## HfO8Ti3 (C222)
DFT-LDA results
mean electron effective mass: 0.60 electron masses

## InN4Sc3 (Cmmm), -2.4% (001) biaxial strain
GLLB-SC results
mean electron effective mass: 0.41 electron masses

## K4P2Zn (R-3m)
DFT (PBE) results
mean electron effective mass: 0.27 electron masses

## Mo3S8W (P-6m2)
DFT (PBE) results
mean electron effective mass: 0.59 electron masses

## AlO6SbSr2 (Fm-3m)
WC results
mean electron effective mass: 0.30 electron masses

## AgP2 (P21/c), +2% biaxial strain in the (001) plane, other dimensions held
DFT (PBEsol) results
remark: doubtful
mean electron effective mass: 0.37 electron masses

## Mo2STe3 (Imm2), -1% (010) biaxial strain
rev-vdW-DF2 results
remark: doubtful
mean electron effective mass: 0.56 electron masses

## AlInO3 (R3), +2.25% (0001) biaxial strain
DFT-LDA results
mean electron effective mass: 0.26 electron masses

## LaPb2TaO6 (C2/m), -1.5% biaxial strain in the (001) plane
DFT (PBE) results
mean electron effective mass: 0.36 electron masses

## Cd3GeIn2O8 (Cm)
DFT-LDA results
remark: doubtful: the gap is so narrow that the bands may be inverted
mean electron effective mass: 0.13 electron masses

## KO6Ti2Y (P4/mmm), P = 3 GPa
AM05 results
mean electron effective mass: 0.55 electron masses

## F6KMg2Rb (Fm-3m)
DFT (PBEsol) results
mean electron effective mass: 0.48 electron masses

## MgO6Sn5 (P4mm), +0.75% (001) biaxial strain
vdW-DF-cx results
mean electron effective mass: 0.37 electron masses

## Ge5HfN8 (I-4)
DFT (PBE) results
mean electron effective mass: 0.20 electron masses

## Cd3Se4Zn (P3m1), +1.5% shear, axes [11-20] and [1-100]
GLLB-SC results
mean electron effective mass: 0.10 electron masses

## InN4ScY2 (R3m), -1.5% (0001) biaxial strain
vdW-DF-C09 results
mean electron effective mass: 0.34 electron masses

## Cd2GeO6Sn (R3), (0001)-plane biaxial strain: +2.4%, cell clamped out of plane
DFT (PBE) results
mean electron effective mass: 0.13 electron masses

## BaHfO6PbZr (Pmmm), uniaxial strain ε = -2% along [010]
r2SCAN meta-GGA results
mean electron effective mass: 0.62 electron masses

## HgP2 (P43212)
DFT (PBE) results
mean electron effective mass: 0.19 electron masses

## HfO8Zr3 (Pmm2)
r2SCAN meta-GGA results
mean electron effective mass: 0.86 electron masses

## Si2Sn (Imm2), +1.12% shear, axes [010] and [001]
rev-vdW-DF2 results
remark: doubtful: the k-points may have missed a band edge, or a crossing of bands
mean electron effective mass: 0.22 electron masses

## InGa2Al2As5 (I-4m2), +2% biaxial strain in the (001) plane
r2SCAN+D3(BJ) results
mean electron effective mass: 0.08 electron masses

## Ga2O4Pb (Cc), +0.75% (001) biaxial strain
DFT (PBE) results
remark: doubtful
mean electron effective mass: 0.84 electron masses

## Al3Ga2InP6 (Cm), in the unit cell of InGa2Al3As6
DFT (PBEsol) results
mean electron effective mass: 0.11 electron masses